Calculated properties

We ran r2SCAN+D3(BJ) on S on the B site (SB) in AlB2-type NbB$_2$ (site fraction 1/16) and found that its density of states within about 0.4 eV of the Fermi level is 0.390 states/eV per atom. When Cd on the Al site (CdAl) in Ag$_4$Cu$_3$Al [No. 156] (site fraction 1/4) is calculated with DFT (r2SCAN), the density of states within about 0.4 eV of the Fermi level is 0.275 states/eV per atom. We ran r2SCAN+rVV10 on Mo$_2$CoNi [No. 123] and found that its density of states within about 0.4 eV of the Fermi level is 0.729 states/eV per atom, its spin polarisation near the Fermi level is 15.70 % and its largest spin moment on one atom is 1.216 μB. When Au on the Ni site (AuNi) (next to 3 Fe and 9 Ni) in FeCo$_3$Ni$_8$ [No. 162] (site fraction 1/24) is calculated with DFT (r2SCAN), the density of states within about 0.4 eV of the Fermi level is 0.941 states/eV per atom, the spin polarisation near the Fermi level is -67.79 % and the largest spin moment on one atom is 3.115 μB.